crystal & space group & functional & formation enthalpy [eV per atom] & experimental value \\
\hline
Zr-Pd-Zn compound Zr$_6$PdZn & Pm$\bar{3}$ & r2SCAN meta-GGA & -0.20 & - \\
HgSSeZn & R3m & r²SCAN+rVV10 & -0.53 & - \\
Mg$_6$O$_8$Si & Fm$\bar{3}$m & r²SCAN+rVV10 & -3.03 & - \\
Tl2HgSiTe4 & I-42m & r²SCAN+rVV10 & -0.26 & - \\
I$_2$La$_2$O$_8$Ti$_3$ & Pbcn & r²SCAN+rVV10 & -3.18 & - \\
chromium diboride & R$\bar{3}$m & r2SCAN meta-GGA & -0.34 & CrB2 (P6/mmm): formation enthalpy = -130 kJ/mol (298 K) \\
Rb$_2$LiScF$_6$ (rubidium lithium scandium fluoride) & Fm$\bar{3}$m & r2SCAN meta-GGA & -3.60 & - \\
KMo3Se3 & P63/m & r2SCAN meta-GGA & -0.84 & - \\
Li3Ca2Ni3N3 & Pmmm & r2SCAN meta-GGA & -0.51 & - \\
Zn$_2$VO$_4$ (zinc vanadium oxide) & P4$_1$22 & r²SCAN+rVV10 & -2.09 & - \\
Y$_2$VO$_5$ (yttrium vanadium oxide) & C2/c & HSE06 hybrid DFT & -3.32 & - \\
orthorhombic magnesium silicon nitride & Pna2$_1$ & r2SCAN meta-GGA & -1.37 & - \\